Within r2SCAN meta-GGA, PbHfO<sub>3</sub> [Amm2] (remark: doubtful: it includes the strain energy of another functional's geometry) is found to have an energy per atom referenced to the Pm-3m structure of -36.78 meV atom⁻¹.